- Bi3TaO7 (C2221): r²SCAN atomic volume 14.9 Å³/atom
- Sc4RhIn3 (Im-3m, No. 229): r²SCAN K_0 89 GPa
- In2ZrSe3 (P21/m): evGW0 computed bandgap 0.62 eV
- Ir2VTe2 (Pnma, No. 62): r²SCAN+rVV10 atomic volume 20.5 Å³/atom
- Ti4SnSb (P-6m2, No. 187): r²SCAN E_form -0.40 eV/atom
- CaNiGe3 (I4mm): r²SCAN magnetic moment 0.00 μB per atom
- Ti8CN4 (P-4m2, No. 115): GGA-PBEsol modulus of rigidity 118 GPa, tensile modulus 299 GPa
- ordered YTe0.25Se0.75 (P63/mmc, No. 194): r²SCAN+rVV10 mass density 6.00 g/cc, formation energy with respect to competing phases 5 meV per atom, cohesive energy E_c 5.44 eV/atom, density of states at the Fermi level 0.37 per eV per atom